First-principles data

When a (001)-oriented surface of trisilver phosphate (Ag3PO4) in C2/c, no. 15 (terminated by half a layer of Ag, with Ag and O beneath, from the bulk band edges) is calculated with hybrid DFT (HSE06), the electron affinity (EA) is 4.3 eV.
When F on Ge's site in zinc-blende GeSi in F-43m (in the growth that favours it most) is calculated with r2SCAN with HSE06 band edges, the formation energy at the VBM for charge state +1 is 3.65 eV, the formation energy at the VBM for charge state 0 is 3.92 eV, the formation energy at the VBM for charge state -1 is 4.49 eV, the formation energy at the VBM for charge state -2 is 5.69 eV and the formation energy at the VBM for charge state -3 is 6.75 eV.
We ran r2SCAN+rVV10 on the (101) anti-Ruddlesden-Popper Ca4OSb2 surface (terminated by half a layer of CaO, with Ca beneath) and found that its surface formation energy is 0.9 J/m^2.
We ran r2SCAN with HSE06 band edges on the Tb_Zn defect in Be3F9RbZn in P-6c2, no. 188 and found that its number of unpaired electrons outside 4f shells in charge state +1 is 0.00, its number of unpaired electrons outside 4f shells in charge state 0 is 1 and its number of unpaired electrons outside 4f shells in charge state -1 is 0.00.
We ran r2SCAN+rVV10 with HSE06 band edges on the Vac_Ag defect in AgCdCuGeSe4 in I-4, no. 82 and found that its (0/1-) thermodynamic transition level above the valence band edge is 0.05 eV and its (0/1-) thermodynamic transition level below the conduction band edge is 0.76 eV.
When a nearest-neighbor Ge_La–N_O pair in hexagonal lanthanum sesquioxide is calculated with hybrid DFT (HSE06) (remark: some electrons of Ge_La–N_O(-4) may be the host's own; shallow levels aren't counted), the lower limit of the stable charge-state range is -4 e.
When Zn migration by the vacancy mechanism in Zn4Se3S in P-43m (charge: 2, path: the easiest) is calculated with r2SCAN on a learned potential's paths, the migration barrier is 1.16 eV.
When the (103) surface of GeSb4S7 in P21/m (ending in S over S, half a plane of Ge2S2, Sb, Sb, S, Sb and S, from the bulk band edges) is calculated with r2SCAN+rVV10, the valence band maximum below the vacuum level is 5.6 eV.
When the (100) rock-salt terbium(III) nitride surface (TbN-terminated, with TbN beneath, from the bulk band edges) is calculated with DFT (r2SCAN) (remark: 4f levels left out), the valence band maximum below the vacuum level is 3.4 eV.
We ran DFT (r2SCAN) on the (10-10) surface of LaZn5 in P6/mmm (ending in Zn over 2 Zn) and found that its workfunction is 4.1 eV.
When the Vac_Zn defect in O5PdSr2Zn in Cmc21, no. 36 (at the chemical potentials of the host's decomposition phases) is calculated with r2SCAN with HSE06 band edges, the formation energy at the VBM for charge state +2 is 1.45 eV, the formation energy at the VBM for charge state +1 is 1.77 eV, the formation energy at the VBM for charge state 0 is 2.59 eV, the formation energy at the VBM for charge state -1 is 3.50 eV and the formation energy at the VBM for charge state -2 is 5.25 eV.
We ran r2SCAN+U on the (100) dittmarite-type KNiPO4·H2O surface (O-terminated, with H beneath) and found that its occupied surface-state energy relative to the VBM is 0.29 eV, its E_CBM − ESS (lowest unoccupied surface state) is 0.74 eV and its direction-averaged surface stress (tensile positive) is -0.3 N/m.